{"compound": "Fe₄Si₅O₅(PO₄)(P₂O₇)₅", "space_group": "P1", "method": "r2SCAN+U", "enthalpy of formation [eV per atom]": -2.5}